Computed values

## freestanding HfO2 membrane with (011) faces and 8 cation layers, derived from the polar oIII polymorph (Pca2_1), polar axis c, with 1 HF taken up on each face per 37 Å² cell
r2SCAN on r2SCAN+rVV10 geometries results
remark: not checked against measurements; includes the effect of the field from its faces' net charge; the bare film is only metastable; it may have no barrier to the lower form; only metastable
mean HF uptake energy per molecule, relative to the adsorbate-free film (negative if downhill): -2.613 eV

## a free-standing (001) film of 3 cation layers cut from polar orthorhombic (Pca21) ZrO2, polar axis c, 1×2 cell, with 1 × (O²⁻ added on the positive face and O²⁻ taken off on the negative face) per 53 Å² cell
PBEsol on r2SCAN+rVV10 geometries results
remark: not checked against measurements; the bare film is only metastable; it may have no barrier to the lower form; only metastable
ΔE per added surface charge pair vs. the bare slab (ΔE < 0 is favorable): -2.047 eV